First-principles data

Q: What does DFT-HSE06 give for NiNbP2 (space group P63/mmc) (remark: doubtful: it includes the strain energy of another functional's geometry)?
A: The formation energy is -0.85 eV/atom.

Q: What does HISS give for a film, in (11-20) orientation, of Ru2Co2NiAl5 (film thickness ~8 Å, plane indexed on the ordered lattice, Si replacing the outermost Al atoms)?
A: The calculated band gap is 0.00 eV.

Q: What does DFT-HSE06 give for LaRhSi2 (space group P21/m) (remark: doubtful: it includes the strain energy of another functional's geometry)?
A: The formation energy is -1.07 eV/atom.

Task: estimate the mBEEF result for the HfTaAu (100) surface (space group P4/nmm) (d_slab = 8.6 Å).
Answer: density of states within about 0.2 eV of the Fermi level 0.810 states/eV per atom

Q: What does DSH give for cobalt substituting for beryllium in zinc-blende BeS (1 out of 27)?
A: The net spin moment of the cell is 3 μB and the largest spin moment on one atom is 2.679 μB.

Q: What does DFT-r2SCAN give for yttrium substituting for calcium in CaZnIn5 (space group P4/mmm) (1 out of 4)?
A: The lattice constant a is 4.796 Å, the lattice constant c is 7.519 Å, the mean distance from the doped site to its 14 nearest neighbours is 3.377 Å and the change in volume per atom is -0.757 %.

Q: What does DFT (LDA) give for the (100) surface of MgCdZn3Te5 (space group Imm2) (4.4 Å film)?
A: The calculated smallest direct gap is 2.260 eV.

Task: estimate the PET-MAD-S 1.6 (machine-learned potential) result for gallium substituting for boron in Y2Ru2BSi2 (space group C2/m) (1 out of 4).
Answer: substitution energy 1.52 eV